crystal & method & remark & reaction enthalpy at 298 K [kJ/mol] \\
\hline
the gas-phase ligand exchange TiI4 + SiH3N(CH3)2 → Ti(N(CH3)2)I3 + SiH3I & PBE0-D3(BJ)//ωB97X-D3(BJ) & not checked against measurements & -10.9 \\
the gas-phase reaction GeH3Ph → GeH2 + C6H6 & r2SCAN-D4//PBE0-D3(BJ) & not checked against measurements & 148.0 \\